Computed values

The (112̄0) facet of AuSrAs [P6̄m2] (4.4-Å-thick slab) was studied in HSE12s, where its calculated band gap equals 0.49 eV.
Within rev-vdW-DF2, AlFe₃Nb₂ [P6₃/mmc] is found to have a calculated band gap of 0.00 eV.